Calculated properties

HfIrAl2 (space group Cmcm), Au substituting for Ir, 1 in 8 by HSEsol → DOS within ~0.4 eV of E_F 0.281 states/eV per atom
RuSrP (space group P4/nmm, #129), neutral strontium monovacancy, 24-atom supercell by PBEsol → DOS within ~0.4 eV of E_F 0.557 states/eV per atom
cubic Laves phase Cr2Ti by LDA → DOS within ~0.4 eV of E_F 0.710 states/eV per atom
Sc4Te4Se (space group P-1, #2) by r2SCAN → DOS within ~0.4 eV of E_F 0.468 states/eV per atom
MnPt8 (space group I4/mmm) by r2SCAN → DOS within ~0.4 eV of E_F 0.974 states/eV per atom, near-E_F spin polarization 16.82 %, max. atomic spin moment m_s 3.997 Bohr magnetons
SnZrHf (space group Pnma, #62) by r2SCAN → DOS within ~0.4 eV of E_F 0.745 states/eV per atom
ordered SrSn0.75Si0.125Ge0.125 (space group Fmm2, #42) by r2SCAN → DOS within ~0.4 eV of E_F 0.396 states/eV per atom, energy relative to the composition-weighted average of Sr4Sn3Si and Sr4Sn3Ge in their Pmm2 forms -0.131 meV atom⁻¹
Sn2Al2Ba (space group P4/nmm, #129), neutral barium monovacancy, 30-atom supercell by HSE06 → DOS within ~0.4 eV of E_F 0.282 states/eV per atom